C on Ga's site with added H near the interface of Al2O3 on GaN(0001), d = 5.9 Å into GaN, interface 1: Ga-polar GaN(0001)/Al2O3 by HSE06 (remark: one site in one model; the passivant doesn't stay bonded at the defect; not checked against measurements) -> E_bind(H) referenced to H interstitial 5.1 Å deep in GaN, EF at valence-band maximum of GaN, positive for binding 1.39 eV, H binding energy, interstitial reference 5.1 Å into the GaN (positive = bound), EF at the GaN midgap 1.58 eV